{"formula": "Ga₂VPO₈", "sg": "P4̄", "case": "SL with (m, n) = (2, 2)", "xc": "MS0", "median energy of optical transitions [eV]": 8.761}